Computed values

AlSb (F-43m) by r2SCAN+rVV10 -> calculated minimum vertical gap between the valence and conduction bands 2.09 eV [experimental value: smallest direct gap = 2.22 eV (300 K, optical)]